Q: What does r²SCAN+rVV10//rev-vdW-DF2 give for the reaction Pt(PF3)* → Pt* + PF3* on Si-terminated PtSi(011) (axes b < a < c) precovered with 12.7 Pt per nm² (slab area 1.58 × 10⁻¹⁴ cm² per cell) (remark: the same calculation in rev-vdW-DF2 missed its lab check on clean surfaces' barriers; the layer has a lower arrangement that the search missed; the barrier may be far too high, as the path may not begin at the reactant's lowest pose; the surface itself rearranges; counts from the reactant's rearranged layer; the top may be too high, as its layer is in a higher form than the reactant's; the layer is metastable; only an estimate, as no saddle converged)?
A: The ΔEa,app (covered − clean), with gas-phase reference states is -1.51 eV.

Task: estimate the optB88-vdW//rev-vdW-DF2 result for the reaction Ni(CH2CHCH2)(Cp)* → Ni(CH2CCH2)(Cp)* + H* on Si-terminated NiSi2(111) precovered with 15.6 Ni per nm² (slab area 1.15 × 10⁻¹⁴ cm² per cell) (remark: the same calculation in rev-vdW-DF2 missed its lab check on clean surfaces' barriers; it binds differently on the clean surface; the clean surface's value is doubtful).
Answer: ΔEa,app (covered − clean), with gas-phase reference states -0.30 eV

Q: What does rev-vdW-DF2 give for CH3CH2OH* → CH3CHOH* + H* on Ru(0001) precovered with 9.8 CO/nm² (slab area 1.02 × 10⁻¹⁴ cm² per cell) (remark: this method missed its lab check on clean surfaces' barriers; the barrier may be too high, as the path starts above the reactants' lowest state; it binds differently on the clean surface)?
A: The ΔEa,app (covered − clean), with gas-phase reference states is 0.46 eV.

Q: What does RPBE//rev-vdW-DF2 give for the elementary step AlH(CH3)2* → AlH(CH3)* + CH3* over the Al termination of Al3Ta(110) in the presence of preadsorbed iodine (5.7 atoms/nm²) (slab area 1.4 × 10⁻¹⁴ cm² per cell) (remark: the layer rearranges into a higher form than its reference, and a lower one may exist; only an estimate, as no saddle converged; it binds differently on the clean surface; further bonds break past the saddle)?
A: The ΔEa,app (covered − clean), with gas-phase reference states is 0.70 eV.